{"compound": "bixbyite In2O3", "system": "vacancy–tin defect pair (VIn–SnIn), charge -1, spin 1/2, on the In site with 6 O at a mean 2.18 Å and the In site with 6 O at a mean 2.19 Å, about C1 symmetry, nucleus: O with 3 In at 2.20 to 2.28 Å, with the most spin", "method": "HSE06", "remark": "this charge is never the stable one", "¹⁷O principal hyperfine coupling constant (smallest in magnitude) [MHz]": 75.3, "¹⁷O principal hyperfine coupling constant (middle by magnitude) [MHz]": 76.2, "¹⁷O A-tensor eigenvalue of largest magnitude [MHz]": -301, "core correction A_1c to the ¹⁷O Fermi-contact hyperfine coupling [MHz]": 109}
{"compound": "HfSiO4", "space_group": "I4_1/amd, tetragonal", "system": "vacancy–nitrogen defect pair (VO–NO), charge +2, spin 1/2, about Cs symmetry, nucleus: O with 1 Si at 1.63 Å and 2 Hf at 2.13 to 2.28 Å, 2.9 Å from the atom with the most spin, mean of 2 alike", "method": "HSE06", "¹⁷O principal hyperfine coupling constant (smallest in magnitude) [MHz]": 0.43, "¹⁷O principal hyperfine coupling constant (middle by magnitude) [MHz]": 0.55, "¹⁷O A-tensor eigenvalue of largest magnitude [MHz]": -5.76, "core correction A_1c to the ¹⁷O Fermi-contact hyperfine coupling [MHz]": 1.45}
{"compound": "4H-SiC", "space_group": "P6_3mc, hexagonal", "system": "oxygen–aluminum defect pair (O_i–Al_Si), 4H polytype, charge 0, spin 1/2, on the quasi-cubic site of Si, about Cs symmetry, nucleus: O with 1 C at 1.37 Å, 1 Si at 1.67 Å and 1 Al at 1.86 Å, part of the defect, 1.37 Å from the atom with the most spin", "method": "HSE06", "¹⁷O principal hyperfine coupling constant (smallest in magnitude) [MHz]": -2.22, "¹⁷O principal hyperfine coupling constant (middle by magnitude) [MHz]": -3.74, "¹⁷O A-tensor eigenvalue of largest magnitude [MHz]": -47.2, "core correction A_1c to the ¹⁷O Fermi-contact hyperfine coupling [MHz]": 10.1}
{"compound": "alpha-quartz SiO2", "space_group": "P3_221, trigonal", "system": "vacancy–germanium defect pair (VO–GeSi), charge -1, spin 1/2, about C1 symmetry, nucleus: O with 2 Si at 1.60 to 1.64 Å, 3.71 Å from the atom with the most spin", "method": "HSE06", "remark": "a lower, rearranged state exists", "¹⁷O principal hyperfine coupling constant (smallest in magnitude) [MHz]": -54.5, "¹⁷O principal hyperfine coupling constant (middle by magnitude) [MHz]": -55.7, "¹⁷O A-tensor eigenvalue of largest magnitude [MHz]": -83.3, "core correction A_1c to the ¹⁷O Fermi-contact hyperfine coupling [MHz]": 6.38}